First-principles data

- Li2CaTa2O7 (Pnma): r2SCAN quadrupole coupling size (Ca) 1.83 MHz, highest NQR line (Ca) 0.389 MHz, field gradient Vzz (Ta) -15.3 ×10²¹ V/m², field gradient's asymmetry (Ta) 0.22, quadrupole coupling size (Ta) 1172 MHz, highest NQR line (Ta) 250 MHz
- hexagonal LiI: r2SCAN+rVV10 gap slope with pressure 160 meV/GPa, calculated gap slope with log volume -2.73 eV, calculated least direct gap slope with log volume -2.73 eV, hydrostatic bulk modulus 17.1 GPa; vs measured: LiI (rock salt, Fm-3m): bulk modulus = 19.16 GPa (single crystal, 295 K, adiabatic, ultrasonic pulse)